First-principles data

ZnSe in F-43m, In on Zn's site at the Zn core of the 30° Shockley partial, Burgers vector 1/6⟨112⟩, line along ⟨110⟩, glide plane (111), core structure: glide set, unreconstructed, one defect per 16.0 Å of line by HSE06 on r2SCAN geometries (remark: the same calculation in r2SCAN missed its lab check in Si; includes the potential of a charged line, which depends on the cell) -> binding energy to the dislocation (positive if they attract, Fermi level 0.62 eV above the valence band) -0.27 eV, binding energy to the dislocation (positive if they attract, Fermi level 2 eV above the valence band) 1.34 eV
monoclinic ZrO2 in P21/c, interstitial C, net spin 1 μB at charge +3 and 0 μB at charge +2, in a metastable form at charge +3 by HSE06 (remark: one charge is never the lowest (negative U); such values missed their lab check) -> emission width at 0 K (electron capture at charge +3) 0.68 eV
α-cristobalite SiO2(101) surface with 4.9 single silanol groups/nm², reaction O-Zr(NEtMe)3* + NH2 → O-Zr(NEtMe)2(NMeCHMe)* + NH3 (hydrogen abstraction by a radical; following O-H* + Zr(NEtMe)4 → O-Zr(NEtMe)3* + HNEtMe; the grafted Zr is bonded to one O and one OH of the surface), slab area 1.63 nm² per cell by r2SCAN+rVV10 (remark: the saddle may be that of another motion; so low a frequency is only rough) -> lower bound on the transition state's imaginary frequency 69 cm-1
layered hexagonal (held flat) Zn0.67Mg0.33O with Ga on 4.17% of the cation sites and compensating vacancies on 2.08% of the cation sites, stress-free, one quasi-random Zn29Mg16Ga2O48 cell by r2SCAN (remark: not checked against measurements) -> energy relative to the wurtzite phase 36.9 meV per formula unit
monoclinic HfO2 in No. 14, (Sr_{Hf} + Vac_{O}) complex, on O bonded to 3 Hf at 2.08 Å on average, magnetization 1 μB per cell at charge +1 and 0 μB per cell at charge 0 by HISS (remark: one charge is never the lowest (negative U); such values missed their lab check) -> vertical emission energy if radiative (electron capture at charge +1) 4.07 eV
atomic Si on the Al-terminated γ-TiAl(110) surface, indices of the four-atom cell, 1.5 Si atoms/nm², most stable site by r2SCAN+rVV10 on rescaled rev-vdW-DF2 geometries (remark: the same calculation in rev-vdW-DF2 missed its lab check on pure metals; the slab may have a lower magnetic state; metastable, as a structure with a displaced host atom lies lower) -> adsorption energy (Si taken from solid Si, negative if exothermic) 0.11 eV
Si dangling bond (backed by three O) with Al in place of the Si near the interface of SiO2 on Si0.75Ge0.25(001) strained to Si, at a depth of 3.6 Å in amorphous SiO2 from interface 2 by r2SCAN (remark: one site in one model; not checked against measurements) -> passivation reaction energy (negative if exothermic) exchanging atoms with fcc Al and Si (Fermi level at mid-gap of Si0.75Ge0.25) -2.08 eV
interstitial Ni in amorphous Zr2Al2O7, q = +2 e, averaged over the simulation cells by r2SCAN (remark: a learned potential made the glass) -> Bader charge of Ni (at the start of migration) 1.26 e, net spin moment (at the start of migration) 2 μB, distance from Ni to its nearest atom (at the start of migration) 1.98 Å, strain energy of the glass (at the start of migration) 2.46 eV
Si0.5Ge0.5(100) with each Si–Ge dimer capped by OH at Si and H at Ge, alternating sides along the row, etch step (*Ge)2(*GeH)Si(OH) + HF(g) → (*Ge)(*GeH)SiF(OH) + *GeH (HF breaking the Si-Ge back bond), at the Si atom initially bonded to one O (1.66 Å) and three Ge (2.38, 2.39, 2.46 Å), 2.38 Å bond cleaved, 1.22 nm² surface cell by r2SCAN+rVV10 (remark: one random arrangement of the alloy) -> zero-point correction to the activation barrier (from the adsorbed state) -0.16 eV, zero-point correction to the transition-state energy (relative to the separated reactants) -0.06 eV, zero-point correction to the adsorption energy before reaction 0.1 eV, zero-point correction to the reaction energy (from the separated reactants to the product) 0.02 eV
amorphous HfSiO4, reaction Si-O + HCl → Si-Cl + H-O of one molecule with one Si-O bond, at one 1.65 Å bond picked as typical, with the attacked Si bonded to 4 O, and the leaving O to 1 Si and 2 Hf at angles of 125° and 137° to the bond by r2SCAN+rVV10 (remark: a learned potential made the glass) -> theoretical gap of the cell at Γ (before the molecule comes) 4.64 eV, theoretical gap of the cell at Γ (with the molecule beside it, before it reacts) 3.85 eV, theoretical gap of the cell at Γ (in the product) 4.74 eV
tetragonal VAl3 in No. 139, D0₂₂, uniaxial tension along [001], other stresses relaxed by r2SCAN (remark: run without spin, though a magnetic state lies lower at the highest stress) -> true tensile stress (at 15% tensile strain) 27.9 GPa
saddle-point geometry for F migrating into the stepped Rh(211) surface, 1.4 F/nm², most stable surface site ↔ most stable subsurface site within the top 2.15 Å by rev-vdW-DF2 (remark: the saddle leads to a state with a displaced host atom) -> largest displacement of a host atom 1.52 Å, strain energy of the host lattice 1.99 eV
InP, Ga_{P} defect, charge -1, spin 1/2, about C1 symmetry, nucleus: P with 4 In at 2.56 to 2.58 Å, 4.21 Å from the atom with the most spin by DD-PBE0 on HSE06 geometries -> net spin on the atom (in its Voronoi cell) 0.067 electrons
amorphous indium zinc oxide with an atomic In:Zn ratio of 2:1, O atom (bonded to 2 In and 1 Zn; 3.03 Å from the defect) at interstitial H (charge -1; as H on metal; nearest metals Zn at 1.6 Å, Zn at 2.4 Å, In at 2.7 Å, In at 3.3 Å and In at 3.4 Å) by r2SCAN (remark: such values missed their lab check; a learned potential made the glass; usually not the lowest form at this charge) -> quadrupole coupling C_Q of ¹⁷O 5.08 MHz, field-gradient asymmetry η 0.42
the gas-phase silylation IrCl(CO)3 + Si2Cl6 → Ir(SiCl3)(CO)3 + SiCl4 by ωB97M-V//ωB97X-D3(BJ) -> Eckart tunneling factor at the highest transition state (100 °C) 1, Eckart tunneling factor at the highest transition state (200 °C) 1, Eckart tunneling factor at the highest transition state (300 °C) 1, Eckart tunneling factor at the highest transition state (400 °C) 1
amorphous SiO2 with one OH group per six Si atoms (Si36O75H6 model), reaction Si-O + CH3OH → Si-OCH3 + H-O of one molecule with one Si-O bond, for one 1.63 Å Si–O bond chosen for its low-energy transition state, attacked Si coordinated by 4 O, leaving O by 2 Si, Si–O–Si angle 136° by r2SCAN on r2SCAN+rVV10 geometries (remark: not checked against measurements; the glass is a bond-switching model; other bonds change too) -> energy of the molecule beside the bond before it reacts (relative to the free gas and the empty glass) 0.08 eV